With r2SCAN+rVV10, we obtain for In1 Se3 Y1 in P3m1 an energy above the convex hull of 29 meV/atom, a cohesion energy of 4.42 eV per atom and a ρ_calc of 5.09 g/cm^3.
Calculations on SrCo2Al9 in I41/amd with r2SCAN meta-GGA yield a Sr-site V_zz of -2.64 ×10²¹ V/m², an asymmetry parameter of the electric field gradient at Sr of 0.00, a Sr quadrupolar coupling constant C_Q (absolute value) of 19.5 MHz, a highest pure quadrupole resonance frequency of strontium of 3.24 MHz, a Co-site V_zz of 1.19 ×10²¹ V/m² and an asymmetry parameter of the electric field gradient at Co of 0.24.
With r2SCAN+U+rVV10 shifted to the HSE06 gap, we obtain for Cl8 Mg3 V1 in R-3m a refractive index at 589 nm (E ⊥ c) of 1.76 and a refractive index n_c at 589 nm of 1.73.
With r2SCAN meta-GGA, we obtain for Hf1 La2 N2 Se2 in I4/mmm a modulus of rigidity of 65.5 GPa, a Young modulus of 162 GPa, a Poisson's ratio (μ) of 0.24, a ρ_calc of 7.57 g/cm^3, a bulk modulus of elasticity of 94.6 GPa and a universal anisotropy of 0.91.
Calculations on MgHfNiRh in F-43m with r2SCAN meta-GGA yield a hafnium 5d occupation number per atom of 3.2, an occupied Hf 5d band center relative to the Fermi level of -2.86 eV, a nickel 3d occupation number per atom of 8.9, an occupied Ni 3d band center relative to the Fermi level of -2.09 eV, a rhodium 4d occupation number per atom of 8.5 and an occupied Rh 4d band center relative to the Fermi level of -3.06 eV.
With r2SCAN meta-GGA, we obtain for Ca2 Ga2 Mg2 Sr1 in R-3m a Sr-4d N(E_F) per eV per Sr atom of 0.30, a Ca-3d N(E_F) per eV per Ca atom of 0.39, a Ga-4s N(E_F) per eV per Ga atom of 0.004 and a Ga-4p N(E_F) per eV per Ga atom of 0.39.
With r2SCAN+rVV10, we obtain for Br2 I1 Zr1 in Ama2 a Zr-site V_zz of -12.0 ×10²¹ V/m², an asymmetry parameter of the electric field gradient at Zr of 0.07, a Zr quadrupolar coupling constant C_Q (absolute value) of 50.9 MHz, a highest pure quadrupole resonance frequency of zirconium of 15.3 MHz, an I-site V_zz of -16.0 ×10²¹ V/m² and an asymmetry parameter of the electric field gradient at I of 0.96.
With r2SCAN meta-GGA, we obtain for CuGe3Se4 in Pmn21 a Cu-site V_zz of -2.74 ×10²¹ V/m², an asymmetry parameter of the electric field gradient at Cu of 0.05, a Cu quadrupolar coupling constant C_Q (absolute value) of 14.6 MHz and a highest pure quadrupole resonance frequency of copper of 7.30 MHz.
Calculations on BaGa2Br8 in P2/c with r2SCAN+rVV10 yield an occupied Br 4p band centre relative to the VBM of -1.30 eV.
With r2SCAN meta-GGA, we obtain for B2 Nb2 Ru1 in P4/mnc a R at λ = 450 nm of 51 %, a R at λ = 550 nm of 51 %, a R at λ = 633 nm of 54 % and a R at λ = 650 nm of 54 %.
With r2SCAN meta-GGA, we obtain for Cu1 La2 Sn4 in Amm2 a DOS at E_F with SOC of 0.31 per eV per atom.
With r2SCAN+U, we obtain for Ba1 F7 Fe1 Ni1 in Cc a magnetic moment per atom of 0.0 μ_B/atom.
With r2SCAN meta-GGA, we obtain for F6 Ir1 Ru1 in R-3 an ab-plane effective electron mass of 7.4 m_e and an effective electron mass in the c direction of 8.7 m_e.
Calculations on Bi1 In2 Te1 in R-3m with r2SCAN+rVV10 yield an occupied Bi 6p band center relative to the Fermi level of -2.57 eV, a tellurium 5s occupation number per atom of 1.7, an occupied Te 5s band center relative to the Fermi level of -11.48 eV, a tellurium 5p occupation number per atom of 4.2 and an occupied Te 5p band center relative to the Fermi level of -3.13 eV.
With r2SCAN meta-GGA, we obtain for Al4 Sc1 Y1 in F-43m an Al–Al nearest-neighbor distance of 2.72 Å, a shortest Sc–Al bond length of 3.20 Å and a shortest Y–Al bond length of 3.20 Å.
With r2SCAN+rVV10, we obtain for caesium arsenide in P6₃cm an effective mass of electrons of 0.26 m_e.
With r2SCAN meta-GGA, we obtain for Co2 Mn1 Sn1 in Fm-3m an average Bader volume of Co of 12.8 Å^3, an average Bader volume of Mn of 11.1 Å^3 and an average Bader volume of Sn of 16.0 Å^3.
With r2SCAN+rVV10, we obtain for C₂₆H₂₂N₄O₆ in P-1 a modulus of rigidity of 5.9 GPa, a Young modulus of 16.0 GPa, a Poisson's ratio (μ) of 0.35, a ρ_calc of 1.54 g/cm^3, a bulk modulus of elasticity of 16.4 GPa and a universal anisotropy of 3.3.
With HSE06 hybrid DFT, we obtain for Gd1 Rb1 Se1 Te1 in R3m a calculated direct gap E_g^dir of 2.21 eV and a calculated electronic band gap E_g with SOC included of 1.87 eV.
Calculations on Al5 Ca2 Ga2 in P4/mmm with r2SCAN meta-GGA yield an average Bader volume of Ca of 13.6 Å^3, an average Bader volume of Ga of 28.3 Å^3 and an average Bader volume of Al of 18.8 Å^3.
Calculations on Co3 O8 U2 in Pnnm with r2SCAN+U yield a density of states effective mass for electrons of 12 m_e, a N_C (300 K) of 1e+21 per cm³, an energy offset of the next same-spin conduction band of 0.00 eV, a DOS effective mass m*_DOS (holes) of 31 m_e, a hole effective density of states (Nv) at 300 K of 4.3e+21 per cm³ and a separation of the two highest valence bands in the VBM spin channel of 0.00 eV.
Calculations on Co1 Ge1 In2 O6 in R3 with r2SCAN+U yield an energy above the convex hull of 40 meV/atom and a ρ_calc of 6.81 g/cm^3.
With r2SCAN+U shifted to the HSE06 gap, we obtain for Sr6NiRu2O12 in C2/m a calculated absorption onset relative to the band gap of 0.06 eV, a photon energy hν at the 10 per micron onset of direct absorption of 2.61 eV, a linear absorption coefficient (direct transitions, 589 nm) of 0.00 per μm and an ideal solar cell efficiency for a 0.5 μm thick absorber with direct absorption only of 16.1 %.
Calculations on SrCaMg2In4 in R-3m with r2SCAN meta-GGA yield a CIELAB lightness of 84, an a* of -2, a b* value of -1 and a CIELAB chroma of 3.